YSc5InN7 [R3m], neutral Sc vacancy (V_Sc) (site 4 of 5), 42-atom supercell, elemental reference states by DFT (LDA) (remark: doubtful: it includes the strain energy of another functional's geometry) → defect formation energy 10.0 eV
LiCo6Ge6 [P-31m], Sb replacing Ge (Sb_Ge) (site 3 of 3), substituted fraction x = 1/18 by HSE03 → average DOS within approximately ±0.4 eV of the Fermi level 0.245 states/eV per atom
MgCdZn6S8 [P-42m], In replacing Zn (In_Zn) (site 1 of 3), substituted fraction x = 1/12 by DFT-PBEsol → energy of substitution 1.6 eV
YLuO3 [Cm] by DFT-HSE06 → calculated largest energy gap near the Fermi level 5.687 eV, calculated highest occupied to lowest unoccupied eigenvalue gap 5.687 eV